Calculated properties

| Compound | Space group | Functional | Result |
|---|---|---|---|
| Li<sub>3</sub>NbTeS<sub>3</sub> | R3m | PBEsol | density 2.429 g/cm^3; mean nearest-neighbour distance 2.381 angstrom; unit-cell parameter a 8.938 angstrom; c 10.00 angstrom; mean S–neighbor distance (4 nearest neighbors) 2.432 angstrom; mean Te–neighbor distance (4 nearest neighbors) 2.806 angstrom |
| Ga<sub>4</sub>P<sub>3</sub>N | P-43m | PBEsol | density 4.547 g/cm^3; mean nearest-neighbour distance 2.154 angstrom; unit-cell parameter a 5.203 angstrom; mean P–neighbor distance (4 nearest neighbors) 2.329 angstrom; mean N–neighbor distance (4 nearest neighbors) 2.049 angstrom |